DFT results

r²SCAN+rVV10 predicts that the reaction O-[C5H13O2Si]* + MoO2Cl2 → O-MoOCl2(O[C5H13O2Si])* at a full inhibitor layer of trimethoxy(propyl)silane (bound by Si(nPr)(OMe)3 + H* → SiC5H13O2* + CH4O; 2.8 per nm²) on amorphous SiO2 with 4.1 OH per 100 Å² of surface (1.45 nm² cell) (remark: one patch of a glass that a learned potential made; the slab has a lower form) has a Bader charge of the reacting Si atom at the transition state of 3.19 e and a Bader charge of the reacting Mo atom at the transition state of 2.58 e.

r²SCAN+rVV10 predicts that the reaction Mo(CO)6 → MoC6O6(NH2)* (in which the surface's Si-N bond parts, with what it took from the surface in brackets) at a full inhibitor layer of 2,2,6,6-tetramethyl-3,5-heptanedione (enol) (bound by Hthd + NH2* → C11H19O2* + NH3; 1.7 per nm²), less one molecule per cell, on amorphous Si3N4 with 4.3 NH2 and 4.3 NH per nm² (1.16 nm² cell) (remark: one patch of a glass that a learned potential made; the reference layer relaxed to a lower form; the slab has a lower form) has a Bader charge of the reacting Si atom at the transition state of 3.13 e, a Bader charge of the reacting N atom at the transition state of -1.28 e, a Bader charge of the reacting C atom at the transition state of 0.92 e and a Bader charge of the reacting O atom at the transition state of -1.27 e.